First-principles data

[LAK on r2SCAN geometries] cubic BN (F-43m) with Be/(Be+B) = 1.56% (1.3×10²¹ cm⁻³), non-SOC calculation, ordered array of neutral impurities, host at its undoped r2SCAN lattice constants (remark: not checked against measurements): calculated band gap of the undoped host = 5.527 eV
[r2SCAN+rVV10] amorphous SiO2 surface with 4.1 OH groups per nm², band of the Hf-O stretch of OH bonded to Hf (the higher in wavenumber of 2 such; one mode per cell) at the reacting site after the step O-H* + O-Hf(OH)3* → (O)2Hf(OH)2* + H2O (earlier: HfCl4 binds at O-H and loses Cl as HCl, then H2O replaces the grafted group's Cl with OH, releasing HCl (three times)), lateral cell size 1.5 nm² (remark: not checked against measurements; one small patch, and a learned potential made the glass; the product may have lower forms): infrared intensity (per cell, field normal to the surface) = 110 km/mol
[HSE] monoclinic hafnium oxide, nickel interstitial, lowest formation energy configuration for each q (remark: the supercell may bias an open shell's anisotropy; not checked against measurements): change in formation energy at a hydrostatic volume change of -1.5% (charge +1, Fermi level at the valence band top) = 115 meV, change in formation energy at a hydrostatic volume change of +1.5% (charge +1, Fermi level at the valence band top) = -122 meV, change in formation energy at -2% biaxial strain in the (001) plane (charge +1, Fermi level at the valence band top) = 256 meV, change in formation energy at +2% biaxial strain in the (001) plane (charge +1, Fermi level at the valence band top) = -246 meV, change in formation energy at -1% strain under uniaxial stress along [100] (charge +1, Fermi level at the valence band top) = 56 meV, change in formation energy at +1% strain under uniaxial stress along [100] (charge +1, Fermi level at the valence band top) = -57 meV
[r²SCAN] Mo3Si in Pm-3n, S trapped at a vacancy of Mo, S next to 6 Mo and 3 Si (remark: not checked against measurements): binding energy of interstitial S to the vacancy (positive if they attract, without zero-point energy) = 5.74 eV, binding energy of interstitial S to the vacancy (positive if they attract, with zero-point energy) = 5.77 eV
[rev-vdW-DF2] uncoated hexagonal La2O3 (0001), ordered monolayer of the amine C8H19N (R-NH2 → RNH2*, R = octyl), 3.74 × 10¹⁴ molecules/cm², 2 per cell (remark: not checked against measurements): reaction energy per molecule (from the uncoated surface and the gas, negative if favourable) = -1.29 eV, reaction energy per area (from the uncoated surface and the gas, negative if favourable) = -4.8 eV/nm²
[LAK on r2SCAN geometries] a-Ga-Zn-O (cation ratio Ga:Zn = 5:1), O atom (bonded to 2 Ga and 1 Zn; 3.30 Å from the defect) at an O vacancy (charge 0; the missing O was bonded to 3 Ga and 1 Zn; nearest metals Ga at 1.6 Å, Ga at 1.8 Å, Ga at 2.1 Å, Zn at 2.7 Å and Ga at 3.5 Å) (remark: such values missed their lab check; a learned potential made the glass): quadrupole coupling C_Q of ¹⁷O = 4.30 MHz
[PW6B95-D3(BJ)//ωB97X-D3(BJ)] Rh(CH2CHCH2)(CO)2 + CH4 → RhH(CH2CHCH2)(CH3)(CO)2 (gas phase, oxidative addition) (remark: the same calculation in ωB97M-V missed its lab check on activation energies): activation enthalpy at 298 K (from separated reactants, singlet path) = 170.6 kJ/mol
[harmonic transition-state theory on rev-vdW-DF2] SiH3CH3* dissociation to SiH2CH3* + H* on the Si-terminated (011) surface of MnP-type RhSi, axes ordered b < a < c, with a precoverage of 12.6 Si per nm², simulation cell of 1.58 nm² in the surface plane (remark: this method missed its lab check on clean surfaces' barriers; the search may have missed a lower arrangement of the layer): log10 of the forward rate constant in s⁻¹ (200 °C) = 6.2, log10 of the forward rate constant in s⁻¹ (300 °C) = 7.2, log10 of the forward rate constant in s⁻¹ (400 °C) = 7.8, log10 of the backward rate constant in s⁻¹ (300 °C, per site at unit coverages) = 1.4, log10 of the reaction probability per collision from the gas (300 °C) = -4.9
[r2SCAN on HSE06 geometries] α-Al2O3 in R-3c, F on O's site next to Zn on Al's site, charge -1, spin 1/2, about C1 symmetry, nucleus: Al with 5 O at 1.83 to 2.00 Å, 3.27 Å from the atom with the most spin (remark: this charge is never the stable one; the isotropic part lacks core polarization): isotropic ²⁷Al hyperfine coupling a = 389 MHz, axial ²⁷Al hyperfine coupling b (A∥ = a + 2b) = 16.7 MHz
[HSE06-D3(BJ)//r2SCAN+rVV10] otherwise H-covered InN(0001), reaction AlCl3(g) + NH2* → NH(AlCl2)* + HCl(g) (exchange with a surface group; the two bonds swap partners) at a surface In atom, H on three top atoms in four, a neighbouring In bears H, 1.30 nm² cell (remark: not checked against measurements; the surface rearranged as it relaxed): adsorption energy before reaction (negative if bound) = -2.76 eV
[PBEsol on HSE06 geometries] B1 magnesium oxide, magnesium-site boron neighboring magnesium-site scandium, charge -1, spin 1/2, about Cs symmetry, nucleus: Mg with 6 O at 2.01 to 2.40 Å and 1 B at 2.33 Å, 2.33 Å from the atom with the most spin, mean of 2 alike: quadrupole coupling eQVzz/h of ²⁵Mg = -2.54 MHz, net spin on the atom (in its Voronoi cell) = 0.019 electrons
[r²SCAN] Co_i in amorphous AlN, net charge +1, mean of per-cell minimum-energy sites (remark: a learned potential made the glass): Bader charge of Co = 0.35 e, net spin moment = 2 μB
[DD-r2SCAN] cubic BAs in F-43m, Ni on B's site, net spin 3 μB at charge 0 and 2 μB at charge -1 (remark: the carrier changes its orbital on the way; such barriers missed their lab check, and real ones can be far lower): Marcus capture barrier (electron capture at charge 0) = 1.76 eV, Marcus capture barrier (hole capture at charge -1) = 0.39 eV
[ωB97M-V/SMD//B3LYP-D4] the aqueous cleavage of the B-O bond of B(OH)2-OSi(OH)3 (a cluster model of borosilicate glass) by F⁻, no further explicit waters, etchant at 1 mol/L, associative path (remark: this method missed its lab check; with so few waters the barrier may be far off): gas-phase electronic part of the Gibbs energy barrier at 25 °C = 111.8 kJ/mol, continuum solvation part of the Gibbs energy barrier at 25 °C = -27.1 kJ/mol, zero-point part of the Gibbs energy barrier at 25 °C = -1.4 kJ/mol, thermal enthalpy part of the Gibbs energy barrier at 25 °C = -0.1 kJ/mol, entropic (-TΔS) part of the Gibbs energy barrier at 25 °C = -0.8 kJ/mol
[ωB97M-V/SMD//B3LYP-D4] Ge-O bond breaking by F⁻(aq) in GeO modeled as a Ge(OH)-OGeOH cluster, microsolvated by 3 extra waters, 1 mol/L etchant, associative route (remark: this method missed its lab check): electronic energy of the reactant complex relative to the separated reactants = -38.9 kJ/mol, electronic energy of the first intermediate relative to the separated reactants (adduct) = -68.1 kJ/mol, electronic energy of the second transition state relative to the separated reactants (2 H transfers) = -39.4 kJ/mol, electronic energy of the second intermediate relative to the separated reactants (adduct) = -57.1 kJ/mol, electronic energy of the third transition state relative to the separated reactants (2 H transfers) = -37.8 kJ/mol, electronic energy of the third intermediate relative to the separated reactants (adduct) = -71.4 kJ/mol
[r2SCAN with HSE06 band edges + a polaron self-interaction correction] dysprosium oxide in Ia-3, oxygen-site selenium (remark: a charge may not be stable; the host's gap may be too narrow; 4f levels left out): transition level above valence band (+2/+1) = 1.84 eV, transition level below conduction band (+2/+1) = 3.61 eV, transition level above valence band (+1/0) = 1.94 eV, transition level below conduction band (+1/0) = 3.51 eV